DFT results

* ZnEt2 adsorbed on bare β-Si3N4(10-10), coverage 0.76 per nm², reacted: split into ZnC2H5 (on N) and C2H5 (on Si), 1 Zn-C bond opened: r2SCAN+rVV10 (remark: not checked against measurements; other products may be lower) adsorption energy of the reacted state relative to the gas-phase molecule (negative if exothermic) -5.16 eV
* AlMe2(OiPr) adsorbed on fluorinated rutile SnO2(110), with 4.7 terminal F and 4.7 bridging F per nm², coverage 0.78 per nm², reacted: split into AlC3H7O (on F and O) and C2H6 (unbound), 2 Al-C bonds opened and 1 C-C bond formed: RPBE-D3//r2SCAN+rVV10 (remark: not checked against measurements; electrons probably enter the slab's conduction band, so it's sensitive to the cell and method; depends on the slab's thickness; counts from the monomer, though the vapour can be largely dimers; other products may be lower) adsorption energy of the reacted state relative to the gas-phase molecule (negative if exothermic) -4.08 eV
* ClF3 adsorbed on bare monoclinic HfO2(001), coverage 0.95 per nm², reacted: split into FCl (on O) and 2 × F (on Hf), 2 Cl-F bonds opened: ωB97M-V//r2SCAN+rVV10 (remark: not checked against measurements; the surface is metastable, as it has a lower form) adsorption energy of the reacted state relative to the gas-phase molecule (negative if exothermic) -5.47 eV
* ZnEt2 adsorbed on fluorinated α-Al2O3(0001), with 5.1 terminal F and 5.1 bridging F per nm², coverage 0.73 per nm², reacted: split into ZnC2H5 (on F) and C2H5 (on Al), 1 Zn-C bond opened: ωB97M-V//r2SCAN+rVV10 (remark: not checked against measurements; other products may be lower) adsorption energy of the reacted state relative to the gas-phase molecule (negative if exothermic) -1.49 eV
* HCOOH + clean bixbyite In$_2$O$_3$(111) system, coverage 0.56 per nm², reacted: split into CHO2 (on In) and H (on O), 1 O-H bond opened: RPBE-D3//r2SCAN+rVV10 (remark: other products may be lower) adsorption energy of the reacted state relative to the gas-phase molecule (negative if exothermic) -2.02 eV